formula, symmetry, method, result
monoclinic Li4GaRhO6 (lithium gallium rhodium oxide), C2, DFT-r2SCAN, nearest neighbours (Rh–O) 1.95 Å; nearest neighbours (Ga–O) 1.98 Å; nearest neighbours (Li–O) 2.04 Å
tetragonal Ta-Nb-Zn compound TaNb2Zn, P4/mmm, DFT-r2SCAN, nearest neighbours (Nb–Zn) 2.80 Å; nearest neighbours (Ta–Nb) 2.83 Å
Ca5MgGa2, I4/mcm, DFT-r2SCAN, nearest neighbours (Ga–Ga) 2.62 Å; nearest neighbours (Ca–Ga) 3.15 Å; nearest neighbours (Ca–Mg) 3.49 Å
Ca3Be6(B3O10)(BO3)2F, P63/m, DFT-r2SCAN, nearest neighbours (B–O) 1.38 Å; nearest neighbours (Be–O) 1.60 Å; nearest neighbours (Ca–F) 2.22 Å
monoclinic Y3AsTe2, C2/m, r2SCAN+rVV10, nearest neighbours (Y–As) 2.85 Å; nearest neighbours (Y–Te) 3.03 Å
monoclinic Cs2La2ZrSe6 (cesium lanthanum zirconium selenide), C2/m, r2SCAN+rVV10, nearest neighbours (Zr–Se) 2.73 Å; nearest neighbours (La–Se) 3.00 Å; nearest neighbours (Cs–Se) 3.57 Å
orthorhombic Ti-Nb-Pt compound Ti2NbPt, Ama2, DFT-r2SCAN, nearest neighbours (Ti–Nb) 2.52 Å; nearest neighbours (Ti–Ti) 2.56 Å; nearest neighbours (Ti–Pt) 2.81 Å
orthorhombic La-Fe-Al compound La2Fe9Al, Cmmm, DFT-r2SCAN, nearest neighbours (Fe–Fe) 2.48 Å; nearest neighbours (Fe–Al) 2.57 Å; nearest neighbours (La–Fe) 3.02 Å
tetragonal Fe-Pd-Au compound Fe2PdAu, P4/mmm, DFT-r2SCAN, nearest neighbours (Fe–Fe) 2.71 Å; nearest neighbours (Pd–Au) 2.71 Å
tetragonal Mn-Ni-Au compound MnNi2Au, I4/mmm, DFT-r2SCAN, nearest neighbours (Mn–Ni) 2.62 Å; nearest neighbours (Ni–Au) 2.62 Å
monoclinic Ca2YRhO6 (calcium yttrium rhodium oxide), P21/c, DFT-r2SCAN, nearest neighbours (Rh–O) 1.95 Å; nearest neighbours (Y–O) 2.21 Å; nearest neighbours (Ca–O) 2.34 Å
tetragonal Ca-Cu-Au compound Ca5Cu2Au, I4/mcm, DFT-r2SCAN, nearest neighbours (Cu–Cu) 2.39 Å; nearest neighbours (Ca–Cu) 3.07 Å; nearest neighbours (Ca–Au) 3.23 Å
Li2MgUS4, P2/m, DFT-r2SCAN, nearest neighbours (Mg–S) 2.63 Å; nearest neighbours (U–S) 2.64 Å; nearest neighbours (Li–S) 2.65 Å
cubic Mo6Mn6C (molybdenum manganese carbide), Fd-3m, DFT-r2SCAN, nearest neighbours (Mo–C) 2.12 Å; nearest neighbours (Mn–Mn) 2.42 Å
tetragonal Ta-Ir-In compound TaIr3In2, P4/mmm, DFT-r2SCAN, nearest neighbours (Ta–Ir) 2.75 Å; nearest neighbours (Ir–In) 2.80 Å
orthorhombic Rh-Cu-Au compound RhCu5Au6, Immm, DFT-r2SCAN, nearest neighbours (Cu–Au) 2.66 Å; nearest neighbours (Rh–Au) 2.76 Å
Li4MgPt2Al, P-4m2, DFT-r2SCAN, nearest neighbours (Li–Pt) 2.58 Å; nearest neighbours (Pt–Al) 2.58 Å; nearest neighbours (Li–Li) 2.62 Å; nearest neighbours (Li–Mg) 2.69 Å
tetragonal YRuPtGe2 (yttrium ruthenium platinum germanide), I-4m2, DFT-r2SCAN, nearest neighbours (Pt–Ge) 2.46 Å; nearest neighbours (Ru–Ge) 2.46 Å; nearest neighbours (Y–Ge) 3.18 Å
trigonal InTiNbO6 (indium titanium niobium oxide), P-31c, DFT-r2SCAN, nearest neighbours (Ti–O) 1.96 Å; nearest neighbours (Nb–O) 1.98 Å; nearest neighbours (In–O) 2.19 Å
trigonal KHgUBr6 (potassium mercury uranium bromide), P-31c, r2SCAN+U, nearest neighbours (U–Br) 2.71 Å; nearest neighbours (K–Br) 3.36 Å; nearest neighbours (Hg–Br) 3.51 Å
tetragonal Na2PbP4O12, P4/nbm, DFT-r2SCAN, nearest neighbours (P–O) 1.49 Å; nearest neighbours (Na–O) 2.32 Å; nearest neighbours (Pb–O) 2.62 Å
tetragonal Ti-Ta-Cr compound TiTa2Cr, P4/mmm, DFT-r2SCAN, nearest neighbours (Ta–Cr) 2.67 Å; nearest neighbours (Ti–Ta) 2.86 Å
tetragonal Ba-Zn-Al-Sn compound Ba2Zn3AlSn4, P-4m2, DFT-r2SCAN, nearest neighbours (Zn–Sn) 2.69 Å; nearest neighbours (Al–Sn) 2.81 Å; nearest neighbours (Ba–Sn) 3.65 Å
trigonal Ba3La2Ti2Nb2O15, P-3m1, DFT-r2SCAN, nearest neighbours (Nb–O) 1.87 Å; nearest neighbours (Ti–O) 1.95 Å; nearest neighbours (La–O) 2.52 Å; nearest neighbours (Ba–O) 2.78 Å